Calculated properties

r²SCAN+rVV10 run on CsPaSe3 (space group Pm-3m) finished: formation energy = -1.64 eV per atom
DFT (r2SCAN) run on TiPdP (space group P-62m, no. 189) finished: maximum on-site magnetic moment = 0.47 μB, saturation magnetic polarisation Js = 0.17 T, magnitude of the spin polarisation P at the Fermi energy = 32 %, energy by which FM order is favored over the best competing order = 1.5 meV per magnetic atom
hybrid DFT (HSE06) run on ZrSeS₂ (space group P2₁/m, no. 11) finished: computed Eg^dir = 1.34 eV
r²SCAN+rVV10 run on CeBiSe₂F₂ (space group R-3m, no. 166) finished: volume = 23.5 A^3/atom
DFT (r2SCAN) run on CuAu₃ (space group Pmmn, no. 59) finished: net magnetic moment μ = 0.00 Bohr magnetons per atom
DFT (r2SCAN) run on Na2Cu2RuO6 (space group C2/m) finished: volume = 11.3 A^3/atom
DFT (r2SCAN) run on Na3NbO4 (space group P21) finished: bulk modulus = 40 GPa
DFT (r2SCAN) run on NaCo₄O₈ (space group I4/m, no. 87) finished: mass per unit volume = 5.17 g/cm3, energy relative to competing phases = -24 meV per atom, energy of cohesion = 4.61 eV per atom, density of states at the Fermi level = 0.20 per eV per atom
DFT (r2SCAN) run on Ti₂ZnB₂ (space group P4/mbm, no. 127) finished: formation energy = -0.66 eV per atom
HSEsol run on LiMgAs (space group F-43m) finished: net magnetic moment μ = 0.00 Bohr magnetons per atom
r²SCAN+rVV10 run on Na2Cd (space group Ibam) finished: mass per unit volume = 2.92 g/cm3, energy relative to competing phases = 61 meV per atom, energy of cohesion = 1.19 eV per atom, density of states at the Fermi level = 0.40 per eV per atom
DFT (r2SCAN) run on Ba2SeI2 (space group R-3m) finished: net magnetic moment μ = 0.00 Bohr magnetons per atom